r2SCAN+rVV10 run on bcc Na (110) on cubic YSe (100) finished: W_sep = 0.488 J m⁻², smallest cross-interface atomic separation = 2.92 Å, CPD = 0.240 eV
r2SCAN+rVV10 run on cubic DyH2 (111) on cubic ZrO2 (111) (remark: this method failed a lab check: work of separation) finished: W_sep = 2.06 J m⁻²
r2SCAN+rVV10 with HSE06 band edges run on cubic RbCl (110)/rhombohedral BaTiO3 (11-20) heterojunction finished: valence-band offset (RbCl minus BaTiO3) = -1.02 eV, conduction-band offset (RbCl minus BaTiO3) = 1.60 eV
r2SCAN+rVV10 run on P4/mbm Hf3Si2(110) on Pnma Ca2Si(001) (remark: this method failed a lab check: work of separation) finished: W_sep = 2.22 J m⁻²
r2SCAN+rVV10 run on Cmcm ZrGe2(010) on P-4m2 InGaSb2(100) [zincblende (110)] (remark: this method failed a lab check: work of separation) finished: W_sep = 1.36 J m⁻²
r2SCAN+rVV10 run on rhombohedral Bi2GeTe4 (0001) on rhombohedral AgScO2 (01-12) finished: W_sep = 0.370 J m⁻², smallest cross-interface atomic separation = 2.97 Å, interface dipole barrier = 0.0771 eV
r2SCAN+rVV10 with HSE06 band edges run on P-43m Cu3TaTe4(100) on Fm-3m PbSe(100) finished: valence-band offset (Cu3TaTe4 minus PbSe) = -0.546 eV, conduction-band offset (Cu3TaTe4 minus PbSe) = 0.776 eV
r2SCAN+rVV10 with HSE06 band edges run on cubic K2O (111)/tetragonal SrWO4 (001) heterojunction finished: valence-band offset (K2O minus SrWO4) = 4.76 eV, conduction-band offset (K2O minus SrWO4) = 2.02 eV
HSE06+SOC run on AlGaN (43.75% Al)/GaN, coherently strained to (0001)-oriented GaN (remark: this method failed a lab check: barrier for holes) finished: valence-band offset (Al0.4375Ga0.5625N minus GaN) = -0.286 eV
r2SCAN+rVV10 with HSE06 band edges run on Fm-3m CaTe(100) on I41/a AgTcO4(112) finished: valence-band offset (CaTe minus AgTcO4) = 2.32 eV, conduction-band offset (CaTe minus AgTcO4) = 1.83 eV
HSE06+SOC run on In0.1875Al0.8125P0.4375Sb0.5625/InP, coherently strained to (001)-oriented InP finished: conduction-band offset (InP minus In0.1875Al0.8125P0.4375Sb0.5625) = -0.529 eV, valence-band offset (In0.1875Al0.8125P0.4375Sb0.5625 minus InP) = 0.511 eV, calculated band gap of In0.1875Al0.8125P0.4375Sb0.5625 = 1.40 eV, calculated band gap of InP = 1.38 eV
r2SCAN+rVV10 run on Pn-3m Cu2O(110) on Fd-3m Mg2GeO4(110), fit 2 finished: W_sep = 1.84 J m⁻², smallest cross-interface atomic separation = 1.80 Å, interface dipole barrier = -0.758 eV